Calculated properties

Calculations on the reaction C5H15N2Si* → CH3* + C4H12N2Si* at a full inhibitor layer of tris(dimethylamino)(methyl)silane (bound by SiMe(NMe2)3 → SiC5H15N2* + C2H6N*; 1.3 per nm²) on Mo (110), bare (1.54 nm² supercell) with transition-state theory on r2SCAN+rVV10 (remark: this method missed its lab check on layers' densities and losses; a higher saddle may lie on the way; the products may lie far above their lowest places; with estimated vibrations) yield a log10 of the rate constant of the reverse reaction in s⁻¹ at 250 °C of 7.7. Calculations on the reaction MoOCl4 → MoCl4* + O* (in which further bonds part too) on TiN(111) slab with F adatoms filling all the positions that would continue the N sublattice (surface cell area 0.93 nm², p = 10 Pa) with transition-state theory on rev-vdW-DF2//r2SCAN+rVV10 (remark: this method missed its lab check on sticking probabilities; a structure isn't fully relaxed; its electronic state is in doubt; other bonds change too; the path was followed in a higher electronic state; the saddle may be that of another motion) yield a log10 of the rate constant of the reverse reaction in s⁻¹ at 250 °C of -3.6 and a lg of the reactive collision probability at the surface at 250 °C of -5.0. Calculations on the reaction MoCl5 → MoCl4* + Cl* at a full inhibitor layer of acetylacetone (enol) (bound by Hacac + OH* → C5H7O2* + H2O; 3.3 per nm²), less one molecule per cell, on amorphous HfO2 with 6.7 OH per nm² (1.19 nm² cell, gas at 10 Pa) with transition-state theory on rev-vdW-DF2//r2SCAN+rVV10 (remark: not checked against measurements; from a constrained structure, not a true saddle; one patch of a glass that a learned potential made; other bonds change too; the inhibitors move aside, over an unknown barrier; the top may be a constrained point on the way into the layer; with estimated vibrations) yield a log10 of the rate constant of the reverse reaction in s⁻¹ at 400 °C of 5.2. Calculations on the reaction RuO4 → RuO3* + O* at a full inhibitor layer of (dimethylamino)dimethyl(octyl)silane (bound by SiMe2(nOct)(NMe2) → SiC12H28N* + ½ H2; 1.9 per nm²) on Ru (0001), bare (surface cell area 1.57 nm², p = 10 Pa) with transition-state theory on rev-vdW-DF2//r2SCAN+rVV10 (remark: not checked against measurements; an unconfirmed saddle; its electronic state is in doubt; with estimated vibrations) yield a log10 of the rate constant of the reverse reaction in s⁻¹ at 250 °C of 12.0. With transition-state theory on rev-vdW-DF2//r2SCAN+rVV10, we obtain for the reaction O-H* + MoO2Cl2 → O-MoO2Cl* + HCl at a full inhibitor layer of pinacolborane (bound by HBpin + H* → BC6H12O2* + H2; 2.7 per nm²), less one molecule per cell, on amorphous Al2O3 with 7.2 OH/nm² (surface cell area 1.11 nm², p = 10 Pa) (remark: not checked against measurements; one patch of a glass that a learned potential made; other bonds change too; the slab has a lower form; with estimated vibrations) a log10 of the rate constant of the reverse reaction in s⁻¹ at 400 °C of 5.3, an Arrhenius activation energy for desorption of the gaseous product at 400 °C of 0.70 eV and a log10 k in s⁻¹ for the product desorption step at 400 °C of 10.9. With transition-state theory on HSE06-D3(BJ)//r2SCAN+rVV10, we obtain for the reaction Si-H* + MoOCl4 → Si-Cl* + MoHOCl3 on Si(100)-(2×1), with one H on each dimer atom (1.18 nm² cell, gas at 10 Pa) (remark: r2SCAN+rVV10 missed its lab check on sticking probabilities) a log10 of the rate constant of the reverse reaction in s⁻¹ at 250 °C of 4.7 and a lg of the reactive collision probability at the surface at 250 °C of -4.0. With transition-state theory on rev-vdW-DF2//r2SCAN+rVV10, we obtain for the reaction C8H17S* + H2O → OctSH + OH* at a full inhibitor layer of 1-octanethiol (bound by OctSH → C8H17S* + ½ H2; 6.1 per nm²) on bare Cu(111) (1.48 nm² cell, gas at 10 Pa) (remark: r2SCAN+rVV10 missed its lab check on layers' densities and losses; a higher saddle may lie on the way; a lower path may exist) a log10 of the rate constant of the reverse reaction in s⁻¹ at 250 °C of 10.7 and a lg of the reactive collision probability at the surface at 250 °C of -16.6. With transition-state theory on rev-vdW-DF2//r2SCAN+rVV10, we obtain for the reaction Ru(acac)3 → C15H20O6Ru* + H* (by C-H scission; Ru(acac)3 = tris(acetylacetonato)ruthenium) on W (110), bare (surface cell area 1.48 nm², p = 10 Pa) (remark: this method missed its lab check on sticking probabilities; a lower path may exist; crowded by its periodic images) a log10 of the rate constant of the reverse reaction in s⁻¹ at 250 °C of 3.5 and a lg of the reactive collision probability at the surface at 250 °C of 0.0.